First-principles data

Q: What does HSE06 hybrid DFT give for a Si vacancy with added 4 H near the interface of SiO2 on 4H-SiC(11-20) (2.3 Å into the 4H-SiC from interface 1) (remark: one site in one model; the defect moves or rebonds away from this site; its rebonding leaves an atom further out short of a bond; not checked against measurements)?
A: The binding energy (positive if bound) relative to 4 free H atoms (Fermi level at the VBM of 4H-SiC) is 11.77 eV and the binding energy (positive if bound) relative to 4 free H atoms (Fermi level at mid-gap of 4H-SiC) is 14.44 eV.